Within HSE06@PBE, a nanosheet of LaLuGeI₂ (remark: doubtful) is found to have an ionization potential of 4.6 eV.
A sheet of MoW3Se8 (+2% biaxial strain in its plane) was studied in r2SCAN, where its ionization potential equals 5.5 eV.
Within PBE, a nanosheet of HfTiS₂Se₂ (+1.5% uniaxial strain along the shortest lattice vector, other dimensions fixed) (remark: doubtful) is found to have an ionization potential of 5.7 eV.
Within LDA, a nanosheet of indium(I) chloride is found to have an ionization potential of 5.3 eV.
A nanosheet of MoSSe was studied in r2SCAN (remark: doubtful), where its ionization potential equals 5.5 eV.
Within LAK, a nanosheet of germanium selenide (uniaxial strain ε_yy = -0.8%, y in-plane and ⊥ shortest lattice vector) (remark: doubtful) is found to have an ionization potential of 6.3 eV.
Within PBEsol, a nanosheet of CdNi₂Br₆ (uniaxial strain of +2% in the sheet plane, transverse to the shortest primitive vector, no Poisson relaxation) is found to have an ionization potential of 6.1 eV.
Within HSE06, a nanosheet of ScSbSe₂Te (in-plane strain: +1%, biaxial) (remark: doubtful) is found to have an ionization potential of 5.1 eV.